DFT results

C11H18N6 (space group P-1) was studied in r²SCAN+rVV10, where its occupation n_2p per C atom equals 2.7, its C 2p-band center vs. VBM (occupied states) equals -5.90 eV, its occupation n_1s per H atom equals 0.7, its H 1s-band center vs. VBM (occupied states) equals -5.91 eV, its occupation n_2p per N atom equals 3.5 and its N 2p-band center vs. VBM (occupied states) equals -4.28 eV. Within DFT (r2SCAN), Rb3AuSn4 (space group Pmmn) is found to have a C44 of 6.0 GPa, a C55 of 6.0 GPa and a C66 of 6.7 GPa. Within r²SCAN+rVV10, C15H9BrCrO3 (space group P-1) is found to have a conduction-band effective mass of 4.30 m0. Bi2 Sb1 Zr6 (space group P-62m) was studied in DFT (r2SCAN), where its ρλ along the worst axis equals 34.6 ×10⁻¹⁶ Ω m². calcium peroxide (CaO2) (space group Immm) was studied in DFT (r2SCAN), where its smallest oxygen–oxygen separation d_min equals 1.49 Å and its first-neighbor distance r(Ca–O) equals 2.40 Å. Ba4 Si5 Zn3 (space group P-6m2) was studied in DFT (r2SCAN), where its ⟨V_Bader⟩(Ba) equals 28.2 Å^3, its ⟨V_Bader⟩(Zn) equals 21.0 Å^3 and its ⟨V_Bader⟩(Si) equals 28.5 Å^3. Ir1 Pt1 Sc1 Sn1 (space group F-43m) was studied in DFT (r2SCAN), where its Re(ε) at 633 nm equals 1.4 and its imaginary part of the dielectric function at 633 nm equals 11. Cl1 H1 In1 (space group I4/mmm) was studied in r²SCAN+rVV10, where its mean Bader charge on indium atoms equals 0.76 e, its mean Bader charge on hydrogen atoms equals -0.02 e and its mean Bader charge on chlorine atoms equals -0.74 e.